Calculated properties

| Formula | Space group | Method | MLIP equilibrium volume V0 [Å³/atom] | Formation energy (MLIP relaxation, no DFT) [eV per atom] | ΔE_hull from MLFF-only structural relaxation [meV per atom] |
|---|---|---|---|---|---|
| tetragonal LiFe₆PdN₂ | P4/mmm | a learned potential, which relaxed it where DFT didn't | 10.99 | -0.142 | 31 |